DFT results

compound, symmetry, case, theory, result
trigonal Zn4Cd3MgO8, "P3m1, trigonal", -0.5% uniaxial strain parallel to [0001], DFT-PBE, strain-induced change in total energy 0.161 meV atom⁻¹; stress along the uniaxial loading direction (positive for tension) -0.624 GPa
monoclinic Mo3W2Al, "Pm, monoclinic", (100) plane strained biaxially by +2%, PET-MAD-S 1.6 (machine-learned potential), strain-induced change in total energy 15.65 meV atom⁻¹; avg. in-plane stress (+ = tension) 7.954 GPa
copper, -, (001) plane strained biaxially by +0.8%, MEAM (force field), strain-induced change in total energy 0.561 meV atom⁻¹; avg. in-plane stress (+ = tension) 0.937 GPa
2H delafossite copper indium oxide, -, (0001) plane strained biaxially by -1.2%, DFT-PBEsol, strain-induced change in total energy 2.824 meV atom⁻¹; avg. in-plane stress (+ = tension) -2.353 GPa
tetragonal PbTiO3, P4mm, -1.2% biaxial strain in the (100) plane, DFT-PBE, strain-induced change in total energy 1.719 meV atom⁻¹; avg. in-plane stress (+ = tension) -1.408 GPa
tetragonal ScYN2, "P4/mmm, tetragonal", +0.8% uniaxial strain parallel to [110], PET-MAD-S 1.6 (machine-learned potential), strain-induced change in total energy 0.796 meV atom⁻¹; stress along the uniaxial loading direction (positive for tension) 2.398 GPa
monoclinic Al2InSc3N6, "Cm, monoclinic", (001) plane strained biaxially by -1.5%, SevenNet-l3i5 (machine-learned potential), strain-induced change in total energy 6.582 meV atom⁻¹; avg. in-plane stress (+ = tension) -6.657 GPa
rhombohedral Al4GaAs5, "R3m, rhombohedral", (0001) plane strained biaxially by +3.6%, DFT-PBE, strain-induced change in total energy 26.50 meV atom⁻¹; avg. in-plane stress (+ = tension) 4.741 GPa
α-cristobalite SiO2, P41212, "-1.5% uniaxial strain along [001], other dimensions held", Tersoff (force field), strain-induced change in total energy 0.620 meV atom⁻¹; stress along the uniaxial loading direction (positive for tension) -0.871 GPa
MnFe2, Fmmm, -1.6% biaxial strain in the (010) plane, PET-OMat-S (machine-learned potential), strain-induced change in total energy 6.212 meV atom⁻¹; avg. in-plane stress (+ = tension) -5.805 GPa
cubic nickel chromite, -, (001) plane strained biaxially by +3%, rigid-ion Morse (force field), strain-induced change in total energy 12.79 meV atom⁻¹; avg. in-plane stress (+ = tension) 6.321 GPa
monoclinic Zn5Mg2O7, "Cm, monoclinic", "+2.4% biaxial strain parallel to (001), zero out-of-plane strain", rigid-ion Morse (force field), strain-induced change in total energy 12.84 meV atom⁻¹; avg. in-plane stress (+ = tension) 6.893 GPa